Cu (copper) [Fm-3m], tensile loading in the [221] direction, uniaxial stress state
functional: r2SCAN meta-GGA
effective elastic modulus of the slowest sound wave at tensile strain ε = 6.2%: 3.7 GPa

LiCu2P2 [I4/mmm], r2SCAN structure
functional: r2SCAN meta-GGA
product of bulk resistivity and electron mean free path for current along a, with constant mean free path: 17.5 ×10⁻¹⁶ Ω m²
ρ₀λ product along c (constant mean free path approximation): 16.7 ×10⁻¹⁶ Ω m²
ρλ (constant λ, from direction-averaged σ): 17.2 ×10⁻¹⁶ Ω m²

ZnO (zinc oxide) [P63mc], S on O's site at the prismatic stacking fault on (11-20), R = 1/2[1-101], q = 0
functional: PBEsol on r2SCAN geometries
remark: not checked against measurements
E_seg at the site nearest the fault plane, negative for binding: -0.095 eV

single Mo adatom on Ag_1ML/Mo(110) (pseudomorphic)
functional: r2SCAN+rVV10
remark: not checked against measurements; the clean slab's structure differs between functionals; the added element's arrangement is assumed
activation energy for adatom hopping along the easiest direction: 0.190 eV

InGaZnO4 in the amorphous state, 24 In atoms, melt-quench model no. 7, without defects
functional: r2SCAN meta-GGA
remark: such values missed their lab check, which had only other elements; a learned potential made the glass
¹¹⁵In C_Q magnitude averaged over all sites: 202 MHz
average magnitude of C_Q(¹¹⁵In) for the 12 In atoms bonded to 5 O: 183 MHz
average magnitude of C_Q(¹¹⁵In) for the 10 In atoms bonded to 6 O: 221 MHz

bare W(110) surface, reaction MoCl5 → MoCl4* + Cl* at a full inhibitor layer of tris(dimethylamino)(methyl)silane (bound by SiMe(NMe2)3 → SiC5H15N2* + C2H6N*; 1.3 per nm²), surface cell area 1.48 nm², p = 10 Pa
functional: transition-state theory on r2SCAN+rVV10
remark: not checked against measurements; the inhibitors move aside, over an unknown barrier; the product can fall back, so it assumes a further step that takes 1 s; with estimated vibrations
log10 of the net turnover frequency in s⁻¹ at 250 °C, neglecting competing reactions: -2.1
log10 of the net turnover frequency in s⁻¹ at 400 °C, neglecting competing reactions: -1.4
log10 of the net turnover frequency in s⁻¹ at 550 °C, neglecting competing reactions: -1.0

a free-standing (01-12) film of 8 cation layers cut from α (corundum, R-3c) Ga2O3, indexed on a 5.0 × 5.0 × 13.4 Å cell, with 1 HF taken up on each face per 27 Å² cell
functional: PBEsol on r2SCAN+rVV10 geometries
remark: not checked against measurements
E_surf (mean of both faces, relative to the crystal and free HF at 0 K): 0.4 J m⁻²
energy relative to the bulk β (C2/m) phase and free HF at 0 K: 104.4 meV per cation
energy of the crystal that it was cut from relative to the bulk β (C2/m) phase: 24.7 meV per cation
adsorption energy per HF relative to the bare film (negative if favorable): -1.673 eV

Al(CH3CH(CH2)CH3)F2 adsorbed on Al-terminated Al3Ta(110)
functional: r2SCAN+rVV10//rev-vdW-DF2
remark: the same calculation in rev-vdW-DF2 missed its lab check
E_ads (negative if bound): -2.54 eV
E_f (vs. Al(s), CH4(g), HF(g), H2(g)): -2.38 eV

In2S3 monolayer in the α-In2Se3 structural family, at +2% biaxial strain, uniform polarization reversal at fixed lattice, starting with the fourfold metal below and sixfold above, s is the path length over all atoms
functional: r2SCAN+rVV10
remark: not checked against measurements
electric potential of the vacuum above relative to the vacuum below at s = 2.17 Å: -0.42 V
electric potential of the vacuum above relative to the vacuum below at s = 2.47 Å: 0.00 V

amorphous SiO2 surface bearing 4.1 OH groups per nm², MoO2Cl2 adsorbed on a full inhibitor layer of (dimethylamino)trimethylsilane (bound by SiMe3(NMe2) + H* → SiC3H9* + C2H7N; 2.8 per nm²), less one molecule per cell,, surface cell area 1.45 nm²
functional: r2SCAN+rVV10
remark: not checked against measurements; one patch of a glass that a learned potential made; the slab has a lower form
adsorption energy of the intact molecule, negative when bound: -0.51 eV

Al(N(CH3)2)(dmap) adsorbed on Al/Ni-terminated NiAl(110), dmap: 1-dimethylamino-2-propoxide
functional: rev-vdW-DF2
shortest adsorbate-to-substrate Al–Ni bond distance: 2.27 Å
shortest bond between an Al atom of the adsorbate and an Al atom of the surface: 2.83 Å
shortest adsorbate-to-substrate O–Al bond distance: 1.99 Å
shortest adsorbate-to-substrate N–Al bond distance: 2.19 Å
longest C-C bond length in the adsorbate: 1.53 Å
intra-adsorbate Al–O bond length: 1.85 Å

appearance of H⁺ from gaseous CoH(CO)3 under electron impact (co-products: Co(CO)3 + 2 e⁻)
functional: ωB97M-V//ωB97X-D3(BJ)
remark: not checked against measurements; unsure, as CCSD(T) disagrees; the double hybrid and the other functionals disagree
thermodynamic threshold energy at 0 K: 15.67 eV

(0001)-oriented β-Si3N4 with surface concentrations of 6.0 × 10¹⁴ NH2/cm² and 6.0 × 10¹⁴ NH/cm², O atom (in CH2O; bonded to C, and to Si of the surface; accepting an H bond from N) of reacted HCHO (turned into CH4NO (with NH2 from the slab, on Si)), areal coverage of 0.67 per square nanometer
functional: r2SCAN ΔSCF on r2SCAN+rVV10 geometries
remark: not checked against measurements; other products may be lower
O 1s core-electron binding energy shift (ΔCEBE) relative to O bound to C in an isolated HCHO molecule: -3.87 eV
initial-state component of the O 1s binding energy shift with respect to O bound to C in gaseous HCHO: -1.66 eV
screening contribution to the O 1s binding energy shift with respect to O bound to C in gaseous HCHO: -2.21 eV

amorphous Al2O3 surface bearing 7.2 OH groups per nm², reaction OH* + phenol → OPh* + H2O, surface cell area 1.11 nm², p = 10 Pa
functional: transition-state theory on optB88-vdW//r2SCAN+rVV10
remark: r2SCAN+rVV10 missed its lab check on sticking probabilities; includes a surface proton's move; one patch of a glass that a learned potential made; other bonds change too; the slab has a lower form
log10 of the net turnover frequency in s⁻¹ at 150 °C, neglecting competing reactions: 3.2
log10 of the net turnover frequency in s⁻¹ at 250 °C, neglecting competing reactions: 3.6
log10 of the net turnover frequency in s⁻¹ at 350 °C, neglecting competing reactions: 2.9
log10 of the net turnover frequency in s⁻¹ at 450 °C, neglecting competing reactions: 2.3

amorphous oxide with a metal composition of In:Ga:Zn = 1:1:2, Zn atom (bonded to 4 O; 2.47 Å from the defect) at an O vacancy holding two H (charge +2; as one H on metal and a hydroxyl; the missing O was bonded to 2 In and 2 Zn; nearest metals In at 2.0 Å, Zn at 2.5 Å, In at 2.8 Å, Zn at 3.1 Å and Zn at 3.5 Å)
functional: r2SCAN meta-GGA
remark: such values missed their lab check; a learned potential made the glass
⁶⁷Zn quadrupolar coupling constant C_Q: 23.1 MHz
EFG asymmetry parameter η: 0.24

hydroxylated monoclinic HfO2(-111) surface (2.3 terminal OH/nm², 2.3 bridging OH/nm²), surface O atom (bonded to 2 Hf, and to Hf of the adsorbate; 0.6 Å below the adsorbate-free surface's top heavy atom) beside intact adsorbed HfI4, areal coverage of 0.76 per square nanometer
functional: r2SCAN on r2SCAN+rVV10 geometries
remark: at best metastable, as a reacted form is lower; a bond of the surface opens
Bader effective charge of oxygen in the ground state: -1.25 e
final-state Bader charge of O, including the core-hole charge: -0.77 e